Computed values

We ran r2SCAN+rVV10 on the etch step (*Si)(*SiH)2SiH + H2(g) → (*SiH)2SiH2 + *SiH (H2 breaking the Si-Si back bond) on H-terminated Si(110) (one H per surface Si atom) (1.25 nm² cell) (remark: not checked against measurements) and found that its adsorption energy before reaction (negative if bound) is -0.02 eV and its reaction energy (from the separated reactants to the product) is 0.41 eV.
We ran rev-vdW-DF2//r2SCAN+rVV10 on the reaction O-H* + HfCl4 → O-HfCl3* + HCl (first ligand exchange) on α-cristobalite SiO₂(101) terminated by 4.9 non-geminal single silanol groups per nm² (1.63 nm² cell) (remark: not checked against measurements) and found that its adsorption energy before reaction (negative if bound) is -0.92 eV and its reaction energy (from the separated reactants to the separated products) is -0.51 eV.
When the etch step (*Ge)2(*GeH)SiF + HF(g) → (*Ge)2SiF2 + *GeH2 (HF breaking the Si-Ge dimer bond) on Si₀.₅Ge₀.₅(100)-(2×1) with one H per dimer atom (at a site where one Si atom starts bonded to F at 1.61, Ge at 2.38, Ge at 2.39, Ge at 2.45 Å, 1.22 nm² cell) is calculated with r2SCAN+rVV10 (remark: not checked against measurements; one random arrangement of the alloy), the adsorption energy before reaction (negative if bound) is -0.32 eV and the reaction energy (from the separated reactants to the product) is -1.48 eV.